Within r²SCAN, Cs3Sn2PbI9 (P-3m1, No. 164) is found to have a heat of formation of -1.24 eV per atom. InGaSb2 (C2, No. 5) was studied in PBE (remark: doubtful: it includes the strain energy of another functional's geometry), where its heat of formation equals -0.13 eV per atom. Ba4HfSnPb2O12 (I4/mmm, No. 139) was studied in r²SCAN (remark: doubtful: it includes the strain energy of another functional's geometry), where its heat of formation equals -2.52 eV per atom. Within PW91, Ba4HfZrPb2O12 (I4/mmm, No. 139) is found to have a heat of formation of -2.68 eV per atom.